AgPd (space group C2/m) by r²SCAN → heat of formation -0.07 eV per atom
Zr6TiGa2 (space group P-62m) by r²SCAN → heat of formation -0.27 eV per atom
C13H12N4O3S (space group P21/m) by r²SCAN+rVV10 → heat of formation -0.20 eV per atom
UHSBr (space group R3m) by r²SCAN+rVV10 → heat of formation -1.33 eV per atom
Yb2Co3O8 (space group C2) by r²SCAN+U → heat of formation -2.03 eV per atom
ThK₃F₈ (space group Pm3̄m) by r²SCAN → heat of formation -3.36 eV per atom
AuSc₄GeC₂ (space group P6̄m2) by r²SCAN → heat of formation -0.73 eV per atom
Sc2MgSnN (space group P4/mmm) by r²SCAN → heat of formation -1.10 eV per atom
Al₆GaZr (space group Cmmm) by r²SCAN → heat of formation -0.15 eV per atom
Pd8AlGe2 (space group Immm) by r²SCAN → heat of formation -0.52 eV per atom
TaMoCo (space group Ima2) by r²SCAN → heat of formation -0.05 eV per atom
KGe₂VCl₈ (space group P1̄) by r²SCAN+U+rVV10 → heat of formation -1.30 eV per atom